We ran r2SCAN meta-GGA on Mo2Ru (space group I4/mmm, #139) and found that its formation energy is 0.2 eV/atom. We ran SevenNet-0 (machine-learned potential) on HfOSe (space group P4/nmm, #129) and found that its volume is 15 Å³/atom. When CaCu2Sn2 (space group C2/m, #12) (in the unit cell of SrCu2Sn2) is calculated with DFT (PBEsol), the lowest optical phonon at the zone centre (negative if imaginary) is 90.43 cm⁻¹. We ran PET-OMat-S (machine-learned potential) on YTiRh2 (space group P4/mmm, #123) and found that its volume is 18 Å³/atom. We ran r2SCAN meta-GGA on SrAu3 (space group R-3m) (on the lattice of SrZn3) and found that its resistivity times mean free path, ρλ (in the basal plane) is 18.44 10⁻¹⁶ Ω m² and its resistivity times mean free path, ρλ (along c) is 47.38 10⁻¹⁶ Ω m². We ran r2SCAN meta-GGA on GaAl5P3Sb3 (space group Pmm2, #25) and found that its mean electron effective mass is 0.34 m_e. When PdZn3 (space group I4/mmm, #139) is calculated with HSE03+SOC, the calculated band gap is 0.0 eV. We ran HSE12 on Nb3W2Mo4 (space group P-3m1, #164) and found that its calculated band gap is 0.0 eV. When V4Mn2Ir5Ru (space group I4/mmm) is calculated with DFT (PBEsol), the density of states within about 0.4 eV of the Fermi level is 1.252 states/eV per atom, the spin polarisation near the Fermi level is -19.39 %, the highest zone-centre vibration of the computed cell is 250.8 cm⁻¹ and the largest spin moment on one atom is 3.427 μB. When K3SbTe4 (space group I-43m, #217) is calculated with SCAN+rVV10, the volume is 38 Å³/atom. When trinickel silicide (Ni3Si) (space group Pm-3m, #221) (uniaxial [110] strain of +2%) is calculated with r2SCAN meta-GGA (remark: without LO-TO splitting), the highest zone-center phonon frequency is 335 cm-1. We ran r2SCAN-L on Sn2In2STe4 (space group P-3m1, #164) and found that its calculated band gap is 0.0 eV.